aqueous one-electron redox couple [TiOF(H2O)4]⁺, H⁺/[TiF(OH)(H2O)4]⁺ | ωB97M-V/C-PCM//B3LYP-D4 with no outer waters (remark: the same calculation in ωB97M-V/SMD missed its lab check) | E°_red (vs. SHE) 0.28 V
redox pair [WO2Cl2(OH)(H2O)]⁻ (oxidized form) / [WOCl2(OH)3]²⁻ (reduced form) in aqueous solution | PBE0-D3(BJ)/SMD//B3LYP-D4 with no outer waters and a literature proton hydration energy (remark: the same calculation in ωB97M-V/SMD missed its lab check; the method's mean absolute error on like measurements is 0.38 V) | E°_red (vs. SHE) -0.91 V
the aqueous half-reaction [Cu(H2P2O7)(H2O)5] + e⁻ ⇌ [Cu(H2P2O7)(H2O)2]⁻ + 3 H2O, ligand, in any protonation state: pyrophosphate | PBE0-D3(BJ)/SMD//B3LYP-D4 with no outer waters and a literature proton hydration energy (remark: the same calculation in ωB97M-V/SMD missed its lab check; the method's mean absolute error on like measurements is 0.38 V) | E°_red (vs. SHE) 0.29 V
the aqueous half-reaction [WO2F(OH)(H2O)2] + H⁺ + e⁻ ⇌ [WOF(OH)2(H2O)2] | PBE0-D3(BJ)/SMD//B3LYP-D4 with no outer waters (remark: the same calculation in ωB97M-V/SMD missed its lab check; the method's mean absolute error on like measurements is 0.38 V) | E°_red (vs. SHE) -0.55 V
aqueous half-reaction [Co(C10H12N2O8)]⁻ + H2O + e⁻ ⇌ [Co(C10H12N2O8)(H2O)]²⁻, ligand, in any protonation state: ethylenediaminetetraacetate | PBE0-D3(BJ)/SMD//B3LYP-D4 with no outer waters and a literature proton hydration energy (remark: the same calculation in ωB97M-V/SMD missed its lab check; the method's mean absolute error on like measurements is 0.38 V) | E°_red (vs. SHE) 0.24 V
one-electron reduction of aqueous [V(NH3)(H2O)5]³⁺ to [V(NH3)(H2O)5]²⁺ | ωB97M-V/SMD//B3LYP-D4 with 12 explicit outer waters (remark: the method's mean absolute error on like measurements is 0.19 V) | E°_red (vs. SHE) -0.01 V